DFT-r2SCAN predicts that decohesion between adjacent (110) planes in cubic CdSe (cadmium(II) selenide) in F-43m (cleavage across an interplanar gap of 2.17 Å, exposing Cd and Se atoms on each side) (remark: on a k-mesh that may miss the band edges) has a calculated E<sub>g</sub> with the two halves rigidly pulled apart by 1.4 Å of 0.92 eV, a calculated E<sub>g</sub> with the two halves rigidly pulled apart by 1.9 Å of 0.94 eV, a calculated E<sub>g</sub> with the two halves rigidly pulled apart by 2.6 Å of 0.98 eV and a calculated E<sub>g</sub> with the two halves rigidly pulled apart by 3.6 Å of 1.03 eV. r²SCAN with half a core hole predicts that the mean spectrum of 8 random O atoms in a-InGaZnO<sub>4</sub> model prepared by cooling at 270 K/ps (quenched sample no. 7, free of defects, convolved with a 1 eV broadening function, energies calibrated on the observed peak of ZnO) (remark: such values missed their lab check; a learned potential made the glass) has an O K-edge onset energy (σ = 0.25 Mb) of 531.93 eV, an intensity-weighted mean energy of the O K-edge absorption (528–548 eV) of 538.96 eV, an O K-edge NEXAFS peak position (1st of 2) of 535.0 eV and an O K-edge NEXAFS peak energy (2nd peak out of 2) of 537.4 eV. r²SCAN ΔSCF gives an O atom (neighbours Ga at 1.77 Å (which has 4 O), Ga at 1.91 Å (4 O), Zn at 2.07 Å (4 O); 2.45 Å from the defect) at interstitial H (charge -1; as H on metal; nearest metals Zn at 1.7 Å, Ga at 1.7 Å, Zn at 2.5 Å, Zn at 2.9 Å and Zn at 3.1 Å) in a-In–Ga–Zn–O with cation ratio In:Ga:Zn = 1:3:6 (remark: not checked against measurements; a learned potential made the glass; usually not the lowest form at this charge; without the cell's charged background, about 0.2 eV higher per unit of positive charge) a ΔBE(O 1s) relative to the O mean in the defect-free film of -0.41 eV. harmonic transition-state theory on RPBE//rev-vdW-DF2 gives the loss of one F atom from adsorbed RhF<sub>6</sub> to the Rh(111) surface, leaving RhF<sub>5</sub>* and F*, at a boron precoverage of 23.8 atoms per nm² (slab cell with a surface area of 1.01 nm²) (remark: the surface itself rearranges; the layer rearranges into a lower form than its reference; an adsorbed state may be short-lived; the layer has a lower arrangement that the search missed; counts from the reactant's rearranged layer; may be too fast, as any rise to the separated fragments isn't counted) a log10(k<sub>f</sub>/s⁻¹) at 200 °C of 13.0, a log10(k<sub>f</sub>/s⁻¹) at 300 °C of 13.1 and a log10(k<sub>f</sub>/s⁻¹) at 400 °C of 13.1. r²SCAN+rVV10 predicts that Y-substituted polar orthorhombic HfO<sub>2</sub> with Y on 12.5% of cation sites and 3.12% of the O sites vacant to compensate it ((001) film, -2% biaxial strain, Hf<sub>28</sub>Y<sub>4</sub>O<sub>62</sub> SQS cell, single domain, axis 1 = long axis, axis 3 ∥ P (fluorite reference)) (remark: not checked against measurements) has an elastic constant C<sub>44</sub> of 81 GPa, an elastic constant C<sub>55</sub> of 76 GPa and an elastic constant C<sub>66</sub> of 117 GPa. r²SCAN on r²SCAN+rVV10 geometries gives intact adsorbed EtSH on clean Cu(100) surface (surface concentration Γ = 0.99 nm⁻²) a work function of the adsorbate-covered surface of 3.49 eV. r²SCAN+rVV10 gives a loss peak (mostly the O-H stretch of OH bonded to Hf; the higher in wavenumber of 2 such) in the infrared difference spectrum (after less before, reacting groups only, field normal to the surface, 20 cm-1 line width) of the step Hf-O-H* + TiCl4 → Hf-O-TiCl3* + HCl (earlier: HfCl4 binds at O-H and loses Cl as HCl, then H2O replaces the grafted group's Cl with OH, releasing HCl (three times)) on low-cristobalite SiO<sub>2</sub>(101) (single-silanol coverage: 4.9 nm⁻²) (1.6 nm² per periodic cell) (remark: not checked against measurements; the product may have lower forms) a magnitude of the negative IR difference peak per cell, as the intensity of one line of equal height of 100 km/mol. r²SCAN on r²SCAN+rVV10 geometries gives a C atom (bonded to H and 2 O) of intact adsorbed HCOOH on clean Pd(111) surface (surface concentration Γ = 0.95 nm⁻²) a Q<sub>Bader</sub> of C (ground state) of 1.62 e, a Bader charge of C with the core hole (hole charge included) of 0.38 e and a ΔN<sub>Bader</sub> of the adsorbate (core-hole state minus ground state, overestimates charge transfer) of 0.85. r²SCAN+rVV10 gives Mo(CO)6 adsorbed on Si(111), with one Cl on each top Si atom (coverage 0.87 per nm², intact) a net atoms-in-molecules (Bader) charge on the adsorbate of -0.01 e and an adsorption-induced change in vacuum level, ΔE<sub>vac</sub> of 0.01 eV. DFT-HSE06 predicts that tungsten incorporated on the aluminum sublattice in cubic InAl<sub>3</sub>P<sub>4</sub> in P-43m (ordered alloy) has a zero-phonon line energy E<sub>ZPL</sub> for capture of a hole by the defect with charge 0 of 1.44 eV, an E<sub>rel</sub> (h⁺ capture at q = 0) of 0.19 eV, an average phonon energy for hole capture in charge state 0 of 40 meV, a lower bound to the Huang-Rhys S factor for hole capture at a centre in charge state 0 of 4.8, a classical activation barrier to radiationless hole capture at a centre of charge 0 of 2.05 eV and an emission maximum assuming radiative hole capture by a center of charge 0 of 1.25 eV. r²SCAN+rVV10 gives the reaction O-H* + Ta(NtBu)(NMe2)3 → O-Ta(NtBu)(NMe2)2* + HNMe2 (first ligand exchange) on hydroxylated α-Al2O3(0001), with 15.3 bridging OH per nm² (1.37 nm² cell) (remark: this method missed its lab check on barriers; a lower path may exist; includes a rearrangement after desorption) an overall barrier for reaction and desorption, taken as the largest uphill energy difference from any earlier to any later state of 0.78 eV. B3LYP-D4/C-PCM with no outer waters gives the [Ce(H<sub>2</sub>PO<sub>4</sub>)<sub>2</sub>(H<sub>2</sub>O)<sub>7</sub>]2+ cation in aqueous media (tricapped trigonal prismatic, singlet, ligand bound by 2 phosphoryl O, protonated at phosphoryl O ×4; ligand, in any protonation state: phosphate) an O–H bond length for the most positively charged H of 0.973 angstrom, a ZPVE of 653.3 kJ/mol and a number of atoms coordinated to Ce of 9.